- MgBr4Cl5 (space group P1, No. 1): r2SCAN+rVV10 total magnetic moment per atom 0.00 Bohr magnetons per atom
- NbAlF8 (space group P-1, No. 2): G0W0@r2SCAN bandgap calculated with G0W0 9.97 eV